FeCoAs in P31m was studied in r2SCAN, where its unit cell dimension a equals 6.018 angstrom and its unit cell dimension c equals 3.577 angstrom.
A neutral vacancy on the Sc sublattice (V$_{\mathrm{Sc}}$) (site 2 of 3) in Sc$_3$MoN$_4$ in P2/c, no. 13 (simulation box of 32 atoms) was studied in PBEsol, where its D(E) averaged from about 0.4 eV below to about 0.4 eV above E$_F$ equals 0.237 states/eV per atom.
Within HISS, the (10-11) facet of Nb$_3$W$_2$Mo$_2$ in R-3m, no. 166 (film 11.5 angstroms in thickness) is found to have a vacuum work function of 4.1 eV.
SbAuF$_6$ in P-1, no. 2 was studied in DSH, where its calculated max. energy gap near E$_F$ equals 5.762 eV and its calculated energy of the lowest unoccupied state relative to the highest occupied state equals 5.762 eV.